Cd₃Zn₂Se₂Te₃ (space group Imm2)
functional: r²SCAN+rVV10
hole effective mass (harmonic mean over directions): 0.236 m_0

TeP₂O₆F₂ (space group P-3)
functional: HSE06+D3
remark: doubtful: two programs disagree under rev-vdW-DF2
hole effective mass (harmonic mean over directions): 2.691 m_0

In₈Ga₄Sb₅P₇ (space group C2)
functional: r²SCAN+rVV10
hole effective mass (harmonic mean over directions): 0.094 m_0
mixing enthalpy with respect to P-4m2 In₂GaP₃ and P-4m2 In₂GaSb₃: 48.45 meV/atom

Cs2AsPS6 (space group Imm2)
functional: PBEsol
hole effective mass (harmonic mean over directions): 1.208 m_0
Voigt–Reuss–Hill shear modulus: 4.65 GPa
Young's modulus E in the Hill approximation: 11.92 GPa
Γ-point frequency of the computational cell's topmost phonon branch: 648.3 cm^-1
mixing enthalpy with respect to Immm CsPS₃ and Immm CsAsS₃: 1.019 meV/atom
Poisson's ratio νH in the Hill approximation: 0.281

Be₂Mg₄Te₃Se₂S (space group Cm)
functional: r²SCAN+D4
hole effective mass (harmonic mean over directions): 0.500 m_0
mixing enthalpy with respect to Cm BeMg₂Te₂Se and Cm BeMg₂SeS₂: -4.889 meV/atom

calcium lanthanum zirconium oxide (CaLa₂ZrO₆) (space group R-3)
functional: PBEsol
hole effective mass (harmonic mean over directions): 1.955 m_0
Voigt–Reuss–Hill shear modulus: 56.11 GPa
Young's modulus E in the Hill approximation: 141.8 GPa
C11: 222.6 GPa
C12: 99.43 GPa

In₃AlSb₂As₂ (space group Amm2)
functional: LAK
hole effective mass (harmonic mean over directions): 0.106 m_0

barium calcium telluride (Ba₃CaTe₄) (space group Cmmm)
functional: HSE06
hole effective mass (harmonic mean over directions): 0.376 m_0

NbTeI₃ (space group P2/c), free-standing 2D crystal, 2 layers thick
functional: LDA
hole effective mass (harmonic mean over directions): 0.993 m_0

caesium hexafluorobromate (CsBrF₆) (space group R-3)
functional: LDA
hole effective mass (harmonic mean over directions): 2.551 m_0

GaAl₂As₂Sb (space group Imm2)
functional: LDA
hole effective mass (harmonic mean over directions): 0.151 m_0

Mg2Cd2STe3 (space group Cm)
functional: r²SCAN
hole effective mass (harmonic mean over directions): 0.381 m_0

In₂Ga₃P₄As (space group Imm2)
functional: LMBJ
hole effective mass (harmonic mean over directions): 0.271 m_0

lead tin selenide (PbSn₃Se₄) (space group Pm)
functional: GLLB-SC
hole effective mass (harmonic mean over directions): 0.158 m_0

InAl₄GaTe₃Se₃ (space group Cm)
functional: r²SCAN+D3(BJ)
hole effective mass (harmonic mean over directions): 0.723 m_0
mixing enthalpy with respect to Cm InGa₅Te₃Se₃ and Cm InAl₅Te₃Se₃: -3.854 meV/atom

Ga2Si2O7 (space group P21/c)
functional: r²SCAN
remark: doubtful
hole effective mass (harmonic mean over directions): 4.744 m_0